When L12 Fe3Ge is calculated with r2SCAN (remark: without LO-TO splitting), the highest Γ-point phonon frequency is 300 1/cm.

When Hf2MoAg (space group P4/mmm) is calculated with MACE-MPA-0 (machine-learned potential), the enthalpy of formation is -0.13 eV/atom.

When CaCu4P2 (space group R-3m) is calculated with HSE12, the density of states within about 0.2 eV of the Fermi energy is 0.065 states/eV per atom.

We ran r²SCAN+SOC on Ca4PSbBr2 (space group P2/m) and found that its orientationally averaged effective hole mass (harmonic average) is 0.544 m0.